Simulation summary

## In3BPSb3 in R3m
PBEsol results
elastic constant C33: 118.3 GPa
elastic constant C44: 24.01 GPa
Poisson's ratio (Hill average): 0.300
Vickers hardness (empirical estimate): 3.768 GPa
longitudinal speed of sound in a polycrystal: 3.952 km/s
transverse speed of sound in a polycrystal: 2.112 km/s